Calculated properties

(10-10) Ca2MgRh3 surface (space group P63/mmc, #194), 14.2 Å thin film / HSE06 hybrid DFT / work function 2.9 eV
Ba2InGaO5 (space group Cm) / GGA-PBEsol / formation energy -2.2 eV per atom
(10-10) Ru3Co surface (space group P63/mmc, #194), 13.7 Å thin film / GGA-PBEsol / density of states within about 0.2 eV of the Fermi level 1.252 states/eV per atom / spin polarisation near the Fermi level 3.06 % / largest spin moment on one atom 0.854 μB
Ge3PO4F3 (space group P1, #1) / HISS / theoretical widest gap near the Fermi level 5.869 eV / theoretical gap between filled and empty levels 5.869 eV / shear modulus (Hill average) 8.39 GPa / Young's modulus (Hill average) 19.72 GPa / Poisson's ratio (Hill average) 0.175
MnFePt4Ga2 (space group P4/mmm, #123) / r2SCAN+rVV10 / density of states within about 0.4 eV of the Fermi level 0.404 states/eV per atom / spin polarisation near the Fermi level -44.45 % / largest spin moment on one atom 4.037 μB
Pd3Ag2Sn (space group Cmmm) / PET-OMat-S (machine-learned potential) / formation energy -0.3 eV per atom
YSc2O4 (space group Cmcm) / HSE06 hybrid DFT / density of states within about 0.4 eV of the Fermi level 0.120 states/eV per atom
ZrS3 (space group P21/m), Al substituting for S (site 2 of 3), 1 in 36 / DD-RSH-CAM / theoretical widest gap near the Fermi level 0.817 eV / largest spin moment on one atom 0.103 μB; vs experiment: undoped ZrS3 (ZrSe3 type, P21/m): optical gap 2.2 eV (optical absorption)
YFe2Ga2C (space group P4/mmm, #123), Zr on the Y site, 1/4 substitution / OFR2 (remark: doubtful: it includes the strain energy of another functional's geometry) / substitution energy 0.6 eV
In5GeS4 (space group I4/m, #87) / r2SCAN meta-GGA / density of states within about 0.4 eV of the Fermi level 0.236 states/eV per atom
Ti4BN2 (space group Cmcm, #63) / r2SCAN meta-GGA / lattice constant a 3.046 Å / lattice constant b 9.882 Å / lattice constant c 10.21 Å
Y8Al (space group I4/mmm), (100) surface, 10.4 Å film / SCAN+rVV10 (remark: doubtful: it includes the strain energy of another functional's geometry) / surface energy 1.2 J/m²
FeBi2F8 (space group C2/m, #12) / HSE06 hybrid DFT / theoretical band gap 3.1 eV
MoSi2-type Au2Al, Pt on the Al site, 1/9 substitution / HSEsol / density of states within about 0.4 eV of the Fermi level 0.215 states/eV per atom
Sc2LiAl2 (space group P4/mbm, #127) / r2SCAN meta-GGA / density of states within about 0.4 eV of the Fermi level 0.700 states/eV per atom
(110) Al2PAs surface (space group I-42d, #122), 3.9 Å thin film / r2SCAN meta-GGA / surface energy 0.7 J/m²
Mg3TaPd4 (space group P4/mmm, #123) / MACE-MPA-0 (machine-learned potential) / bulk modulus 112 GPa
ZrTi3B2 (space group Cm, #8) / rSCAN (remark: doubtful: it includes the strain energy of another functional's geometry) / energy of mixing from Zr2B and Ti2B in the C2/m structure 43.24 meV/atom
Sr2Pt4Ga3As (space group C222, #21), neutral interstitial Pt, 30-atom supercell, elemental reference states / GGA-PBEsol / formation energy 1.2 eV
RhNi (space group I41/amd, #141), neutral Rh vacancy defect, calculated in a cell of 36 atoms / BEEF-vdW / density of states within about 0.4 eV of the Fermi level 1.746 states/eV per atom
(100) CaO3 surface (space group Aea2, #41), 11.3 Å thin film / r2SCAN meta-GGA / electron affinity 2.2 eV
TlCu2InCl6 (space group R-3), neutral Cl-on-In antisite, 40-atom cell, from the pure elements / GGA-PBEsol / formation energy 4.8 eV
monoclinic Cu2SiS3 (space group Cc), Mo substituting for Si, 1 in 6 / mTASK / net spin moment of the cell 2 μB / largest spin moment on one atom 1.812 μB
(110) Fr3Bi surface (space group Fm-3m, #225), 9.9 Å thin film / BEEF-vdW / work function 2.6 eV
(100) TaPd surface (space group P4/nmm, #129), 8.2 Å thin film / MS1 (remark: doubtful: it includes the strain energy of another functional's geometry) / surface energy 2.6 J/m²
(11-20) InAl3PAs3 surface (space group R3m, #160), 6.1 Å thin film / HISS (remark: doubtful: it includes the strain energy of another functional's geometry) / surface energy 0.9 J/m²
TiV3Ru8Ni4 (space group I4/mmm) / vdW-DF2 / density of states within about 0.4 eV of the Fermi level 0.879 states/eV per atom
WNi3 (space group I4/mmm) / MEAM (force field) / lowest optical phonon at the zone centre (negative if imaginary) 182.3 cm⁻¹
(100) β-WB surface (space group Cmcm, #63), 4.7 Å thin film / GGA-PBEsol / surface energy 4.1 J/m²
La2W3O12 (space group C2/c) / B1WC / onset of strong absorption (10 per μm) 5.426 eV / reflectance at 589 nm 11.55 % / refractive index at 589 nm 2.030 / extinction coefficient at 589 nm 0.000 / refractive index at 193 nm 2.669 / extinction coefficient at 193 nm 0.950
WAlO4 (space group Cmmm, #65), In on the W site, 1/4 substitution / LAK (remark: doubtful: it includes the strain energy of another functional's geometry) / substitution energy 1.4 eV
Rb2MnHgCl6 (space group Fm-3m), (100) surface, 14.4 Å film / HISS (remark: not the ground state) / theoretical band gap 2.3 eV